Within PBEsol on HSE06 geometries, the aluminum-vacancy pair (AlLa–VO) in A-lanthana (charge -1, spin 1/2, on the O site with 4 La at a mean 2.39 Å, about Cs symmetry, nucleus: La with 7 O at 2.36 to 2.77 Å, 4.01 Å from the atom with the most spin, mean of 2 alike) is found to have a net spin on the atom (in its Voronoi cell) of 0.004 electrons.
Within r²SCAN on HSE06 geometries, Se on Si's site next to interstitial Ni in diamond cubic Si (Fd-3m) (charge +1, spin 1/2, about Cs symmetry, nucleus: Si with 3 Si at 2.33 to 2.34 Å and 1 Se at 2.49 Å, with the most spin) (remark: probably depends on the cell's size) is found to have a net spin on the atom (in its Voronoi cell) of 0.134 electrons.
Within DD-PBE0 on HSE06 geometries, a ruthenium interstitial (Ruᵢ) in 4H-silicon carbide (P6₃mc) (4H polytype, charge -1, spin 1/2, about C1 symmetry, nucleus: Si with 4 C at 1.76 to 1.90 Å, 3.81 Å from the atom with the most spin) is found to have a net spin on the atom (in its Voronoi cell) of 0.009 electrons.
The calcium-nitrogen pair (CaHf–NO) in monoclinic hafnia (charge +2, spin 1/2, on the O site with 3 Hf at a mean 2.08 Å, about C1 symmetry, nucleus: Hf with 6 O at 2.01 to 2.24 Å, 3.14 Å from the atom with the most spin) was studied in PBEsol on HSE06 geometries, where its net spin on the atom (in its Voronoi cell) equals 0.012 electrons.
The silicon-vacancy pair (SiIn–VP) in indium(III) phosphide (InP) (charge +1, spin 1/2, about Cs symmetry, nucleus: Si with 3 P at 2.28 Å, part of the defect and with the most spin) was studied in DFT-HSE06, where its net spin on the atom (in its Voronoi cell) equals 0.522 electrons, its net s spin on the atom (in its PAW sphere) equals 0.056 electrons and its net p spin on the atom (in its PAW sphere) equals 0.158 electrons.
Platinum replacing zirconium (PtZr) in monoclinic zirconium dioxide (P2₁/c) (charge +1, spin 1/2, about C1 symmetry, nucleus: Pt with 6 O at 1.93 to 2.10 Å, part of the defect, 1.93 Å from the atom with the most spin) was studied in DFT-HSE06, where its net spin on the atom (in its Voronoi cell) equals 0.270 electrons and its net d spin on the atom (in its PAW sphere) equals 0.267 electrons.
Se on N's site in wurtzite AlN (P63mc) (charge 0, spin 1/2, about Cs symmetry, nucleus: Al with 3 N at 1.88 to 1.89 Å, 1 Se at 2.36 Å and 2 Al at 2.62 to 2.64 Å, with the most spin) was studied in DFT-HSE06, where its net spin on the atom (in its Voronoi cell) equals 0.291 electrons, its net s spin on the atom (in its PAW sphere) equals 0.029 electrons, its net p spin on the atom (in its PAW sphere) equals 0.069 electrons and its net d spin on the atom (in its PAW sphere) equals 0.024 electrons.
Within r²SCAN on HSE06 geometries, manganese replacing hafnium (MnHf) in hafnon (hafnium orthosilicate) (charge +1, spin 2, about Cs symmetry, nucleus: Si with 4 O at 1.57 to 1.66 Å, 3.52 Å from the atom with the most spin) (remark: the ground state is unsure) is found to have a net spin on the atom (in its Voronoi cell) of -0.016 electrons.
Cobalt replacing hafnium (CoHf) in ordered Hf₀.₅Zr₀.₅O₂ (Pc) (polar orthorhombic phase, Hf and Zr in alternate (001) planes, charge -2, spin 3/2, about C1 symmetry, nucleus: Hf with 7 O at 2.04 to 2.30 Å, 3.71 Å from the atom with the most spin) was studied in PBEsol on HSE06 geometries, where its net spin on the atom (in its Voronoi cell) equals 0.003 electrons.
The fluorine-zirconium pair (FO–ZrY) in cubic yttria (Ia-3) (charge -1, spin 1/2, on the Y site with 6 O at a mean 2.28 Å, about C1 symmetry, nucleus: Y with 5 O at 2.22 to 2.35 Å and 1 F at 2.31 Å, with the most spin) was studied in DFT-HSE06, where its net spin on the atom (in its Voronoi cell) equals 0.202 electrons, its net s spin on the atom (in its PAW sphere) equals 0.012 electrons, its net p spin on the atom (in its PAW sphere) equals 0.026 electrons, its net d spin on the atom (in its PAW sphere) equals 0.104 electrons and its net f spin on the atom (in its PAW sphere) equals 0.003 electrons.
The tellurium-vacancy pair (TeAs–VGa) in gallium(III) arsenide (GaAs) (charge -1, spin 1/2, about Cs symmetry, nucleus: Ga with 4 As at 2.45 to 2.47 Å, 2.45 Å from the atom with the most spin) was studied in DFT-HSE06 (remark: sensitive to the k-mesh), where its net spin on the atom (in its Voronoi cell) equals 0.011 electrons, its net s spin on the atom (in its PAW sphere) equals -0.003 electrons and its net d spin on the atom (in its PAW sphere) equals 0.008 electrons.
F on O's site next to Li on Ga's site in beta-Ga2O3 (C2/m) (charge 0, spin 1/2, on the Ga site with 4 O at a mean 1.84 Å and the O site with 3 Ga at a mean 1.91 Å, about C1 symmetry, nucleus: Ga with 4 O at 1.82 to 1.89 Å, 1.89 Å from the atom with the most spin) was studied in DD-PBE0 on HSE06 geometries, where its net spin on the atom (in its Voronoi cell) equals -0.006 electrons.
Within DFT-HSE06, the boron-germanium pair (BSi–GeSi) in β-silicon nitride (charge 0, spin 1/2, about Cs symmetry, nucleus: Si with 4 N at 1.73 to 1.76 Å, 3.22 Å from the atom with the most spin, mean of 2 alike) is found to have a net spin on the atom (in its Voronoi cell) of 0.000 electrons, a net p spin on the atom (in its PAW sphere) of -0.001 electrons and a net d spin on the atom (in its PAW sphere) of 0.001 electrons.
Rh on Sn's site in rutile SnO2 (P42/mnm) (charge 0, spin 1/2, about D2h symmetry, nucleus: Sn with 6 O at 2.06 to 2.07 Å, 3.7 Å from the atom with the most spin, mean of 4 alike) was studied in DFT-HSE06, where its net spin on the atom (in its Voronoi cell) equals 0.000 electrons.